Calculated properties

When *Mo(NH)(OH)Cl → *Mo(NH)Cl + *OH on β-Mo2N(001) (Mo/N-terminated) is calculated with rev-vdW-DF2, the breaking Mo-O bond distance at the TS is 3.05 Å, the transition-state imaginary-mode wavenumber with immobile slab atoms, sign dropped is 93 cm-1, the q_Bader(ads) at the TS is -1.16 e and the ΔE_ZPE‡ for the forward reaction is -0.04 eV.

We ran rev-vdW-DF2 on the dissociation of adsorbed MoO2Cl2 into adsorbed MoOCl2 and O on Si-precovered Mo(110) (10.7 Si atoms per nm²) (1.12 nm² cell) (remark: the barrier may be too high, as the path starts above the reactants' lowest state; the saddle has no imaginary mode on a rigid slab; the surface itself rearranges) and found that its breaking Mo-O bond distance at the TS is 2.74 Å, its q_Bader(ads) at the TS is -1.69 e and its ΔE_ZPE‡ for the forward reaction is -0.01 eV.